Formula	Symmetry	Case	Theory	Remark	Result
4H-carborundum	P6_3mc	Si-site vanadium complexed with Si-site Sc, both on k sites of Si, spin moment 1 μB in charge state +1 and 0 μB in charge state 0, metastable in charge state 0	HISS	such values missed their lab check	vertical photoluminescence energy for electron capture at charge +1 2.83 eV; vertical optical transition energy for hole ionization at q = +1 0.85 eV
wurtzite GaN	P63mc	Al on Ga's site next to a vacancy of N, net spin 1 μB at charge +2 and 0 μB at charge +1	DFT-HSE06	one charge is never the lowest (negative U); the pair isn't bound at some charges; such energies were too low in their lab check	vertical photoluminescence energy for electron capture at charge +2 1.79 eV; vertical optical transition energy for hole ionization at q = +2 1.43 eV
c-elemental silicon	-	substitutional In impurity complexed with a substitutional In impurity, overall spin moment 0 μB when the defect charge is 0, 1 μB when it is -1	HISS	such values missed their lab check	vertical photoluminescence energy for electron capture at charge 0 0.25 eV; vertical optical transition energy for electron ionization at q = -1 0.68 eV; Eem for hole capture at q = -1 (vertical, if radiative) 0.74 eV; vertical optical transition energy for hole ionization at q = 0 1.17 eV
rutile TiO2	P42/mnm	Cu on Ti's site, net spin 5 μB at charge +2 and 4 μB at charge +1, in a metastable form at charge +1	DFT-HSE06	the same atoms are lower as another defect; depends on the cell's size; such energies were too low in their lab check	vertical photoluminescence energy for electron capture at charge +2 1.89 eV